Computed values

HSE06 run on rhombohedral Cd₇HgS₇Se (R3m), neutral Sᵢ defect, 48-atom simulation cell finished: computed widest gap near the Fermi level = 1.168 eV, computed gap between filled and empty levels = 1.168 eV
DD-r²SCANH run on ScNiAlO4 (Imma), neutral Al vacancy, 28-atom cell (remark: not the ground state) finished: computed widest gap near the Fermi level = 1.996 eV, net spin moment of the cell = 5 μB, largest spin moment on one atom = 1.478 μB
HSE06 run on KNaTa2O6 (Fm-3m), Cs substituting for K, 1 in 4 finished: computed widest gap near the Fermi level = 3.538 eV, computed gap between filled and empty levels = 3.538 eV
r²SCAN+D3(BJ) run on rhombohedral GaGeSe (R-3m), neutral Ga_{Ge} defect, 24-atom simulation cell finished: computed widest gap near the Fermi level = 0.393 eV, computed gap between filled and empty levels = 0.000 eV